Within revTPSS, moncheite (PtTe₂) (ε_biax = +1% in the (0001) plane) (remark: doubtful) is found to have a mean Fermi velocity of 5.282 10⁵ m/s.
Within r2SCAN+rVV10, ordered In₀.₂₅Sc₀.₇₅N (R3m) is found to have a theoretical smallest direct gap of 2.126 eV.